{"compound": "the reaction TiI4* + Si* → TiI3* + SiI* on Si-terminated C54-TiSi2(111) precovered with 8.8 Si per nm²", "system": "1.36 nm² cell", "method": "rev-vdW-DF2", "transition-state Ti–I bond length for the bond being broken [angstrom]": 2.83, "I–Si distance in the transition state, forming bond [angstrom]": 3.13, "imaginary frequency of the transition state (magnitude, rigid slab) [cm^-1]": 31, "q_Bader(ads) at the TS [e]": -0.12, "change in forward activation energy on including zero-point energy [eV]": -0.01}